## V6Mo3MnCr2 in Cmmm, +2.4% uniaxial strain along [010], other dimensions held
r²SCAN results
remark: without LO-TO splitting
top zone-centre optical mode: 333 1/cm

## ScAgSSe in Cm, #8, -3% (010) biaxial strain
PBEsol results
remark: without LO-TO splitting
top zone-centre optical mode: 313 1/cm